First-principles data

SrCoIrGe₂ (F222) / PBEsol+DMFT / maximum long-time d-shell magnetic moment in the paramagnetic phase 0.126 μ_B / largest instantaneous d-shell magnetic moment 1.406 μ_B / quasiparticle mass renormalisation 1.199
Pb₃Sn₂HgTe₆ (P1̄), antimony-on-tellurium substitution (next to 3 Pb and 3 Sn), site fraction 1/18 / HSE06 hybrid DFT (remark: doubtful: it includes the strain energy of another functional's geometry) / ΔE_sub 1.11 eV
Hf₃ZrMn₂GaSb₂ (Amm2) / PET-OMat-S (machine-learned potential) (remark: not the ground state) / cell volume per atom 20.6 A^3/atom
VMo₆ (R3̄m), (101̄1) surface plane, 3.7 Å slab / r²SCAN+rVV10 / N(E) within ~0.2 eV of EF 1.052 states/eV per atom